HSE06 ΔSCF on r2SCAN+rVV10 geometries run on hydroxylated w-ZnO(0001) with a bridging OH coverage of 5.6 nm⁻², C atom (in C5H7O2; bonded to H and 2 C) of reacted acetylacetone (enol) (split into C5H7O2 (on Zn) and H (on O)), adsorbed at a surface density of 0.92 × 10¹⁴ per cm² (remark: the slab has an unscreened polarization field; the slab's own field lowers the top's lines by roughly 0.2 eV against the substrate's; other products may be lower) finished: C 1s BE (vs. E_vac of the adsorbate-free surface, one-point calibration to experiment) = 287.91 eV
r2SCAN run on amorphous InGaZnO4 of low density (4.75 g/cm³), O atom (bonded to 2 In and 1 Ga; 3.64 Å from the defect) at an O vacancy (charge +2; the missing O was bonded to 1 In and 1 Ga; nearest metals In at 2.4 Å, Ga at 2.5 Å, In at 3.0 Å, Ga at 3.3 Å and Zn at 3.3 Å) (remark: such values missed their lab check; a learned potential made the glass; includes a lasting rearrangement of the glass) finished: ¹⁷O quadrupole coupling constant (C_Q) = 5.40 MHz, η (EFG) = 0.70
transition-state theory on r2SCAN+rVV10 run on a-TiO2 (4.1 OH/nm²), dichlorobis(cyclopentadienyl)hafnium adsorbed, lateral cell area 1.46 nm², under 10 Pa of gas (remark: not checked against measurements; one patch of a glass that a learned potential made) finished: log10 of the equilibrium fractional coverage of the molecular (non-dissociated) precursor state at 250 °C, ignoring its reactions = -2.5
ωB97M-V//ωB97X-D3(BJ) run on loss of Cl⁻ from CCl3O on gas-phase electron attachment to leave neutral COCl2, parent molecule: trichloromethoxy radical (remark: not checked against measurements) finished: reaction threshold energy from thermochemistry at 0 K = -4.22 eV
HSE06-D3//r2SCAN+rVV10 run on Me2AlCl adsorbed on the Ge(100)-(2×1) surface with each dimer atom capped by one Cl, 0.78 intact molecules per nm² (remark: not checked against measurements; at best metastable, as a reacted form is lower in r2SCAN+rVV10) finished: E_ads (vs. ½ [AlMe2Cl]2) = 0.02 eV
HSE06 (partly with r2SCAN force constants) + T-matrix run on AlN (aluminum nitride), Gd_Al defect, charge-neutral (remark: not checked against measurements) finished: resonance frequency for phonon scattering = 2.9 THz
ωB97M-V without VV10//ωB97X-D3(BJ) run on gaseous BH2(NMe2), name: (dimethylamino)borane (remark: not checked against measurements) finished: rotationally averaged electronic polarisability in the static limit = 7.65 Å³
HSE06-D3(BJ)//r2SCAN+rVV10 run on amorphous SiO2 with 4.1 OH per nm², reaction [C2H2N3]* + HfCp(NMe2)3 → NMe2* + [C2H2N3]Hf(C5H5)(NMe2)2 (HfCp(NMe2)3 = (cyclopentadienyl)tris(dimethylamido)hafnium) at a full inhibitor layer of 1,2,4-triazole (bound by triazole + OH* → C2H2N3* + H2O; 3.4 per nm²), less one molecule per cell,, 1.45 nm² cell (remark: not checked against measurements; one patch of a glass that a learned potential made; the by-product is still bonded; the slab has a lower form) finished: reaction energy to the intermediate prior to byproduct loss, referenced to infinitely separated reactants = -0.94 eV
PBE0-D3(BJ)/SMD//B3LYP-D4 with no outer waters and a literature proton hydration energy run on aqueous half-reaction [CrCl(H2O)5]²⁺ + e⁻ ⇌ [CrCl(H2O)4]⁺ + H2O (remark: the same calculation in ωB97M-V/SMD missed its lab check; the method's mean absolute error on like measurements is 0.38 V) finished: standard electrode potential vs SHE = 0.23 V
r2SCAN+rVV10//rev-vdW-DF2 run on Zn(C2H5)F adsorbed on Ir(111) (remark: the same calculation in rev-vdW-DF2 missed its lab check; some starts fell apart, so it may be short-lived) finished: E_ads (negative if bound) = -1.76 eV, E_form using solid Zn and CH4, HF and H2 gases as references = 0.34 eV
optB88-vdW//rev-vdW-DF2 run on TiI4 on Cl-covered, Si-terminated TiSi2(111) (C54 phase, Cl coverage 10.3 nm⁻²), cell cross-section 1.36 nm^2 (remark: the same calculation in rev-vdW-DF2 missed its lab check on clean surfaces; the surface itself rearranges; the layer rearranges into a lower form than its reference; it may split as it lands; an adsorbed state may be short-lived; the layer has a lower arrangement that the search missed; may include a further rebuilding of the surface; it binds differently on the clean surface) finished: change in E_ads with respect to the pristine surface (positive = less strongly bound) = 0.65 eV
HSE06 run on β-silicon nitride, (Ti_Si + v_N) complex, charge -2, spin 1/2, on the N site with 3 Si at a mean 1.74 Å, about Cs symmetry, nucleus: Si with 4 N at 1.67 to 1.75 Å, 3.02 Å from the atom with the most spin (remark: the isotropic part lacks core polarization) finished: ²⁹Si principal hyperfine coupling constant (smallest in magnitude) = -12.3 MHz, intermediate-magnitude principal value of the ²⁹Si hyperfine tensor = -13.4 MHz, ²⁹Si A-tensor eigenvalue of greatest magnitude = -16.3 MHz